First-principles data

Within SevenNet-l3i5 (machine-learned potential), Sr2PbS3 [#15] is found to have a heat of formation of -1.62 eV per atom.